DFT results

Task: estimate the DFT (r2SCAN) result for Ca$_{3}$AlAs$_{3}$ in Pnma.
Answer: average volume per atom 25 A^3/atom